rev-vdW-DF2 predicts that the reaction Rh(acac)(CO)2* + O* → Rh(acac)(CO)* + CO2* on Rh(100) (acac: acetylacetonate) has a Rh–C distance in the transition state, breaking bond of 2.23 Å, a forming C-O bond distance at the TS of 1.75 Å, a magnitude of the imaginary vibrational wavenumber at the saddle point, slab kept rigid of 421 cm^-1, a net adsorbate charge at the transition state from Bader analysis of -0.89 e and a ZPE correction to the forward barrier of 0.01 eV.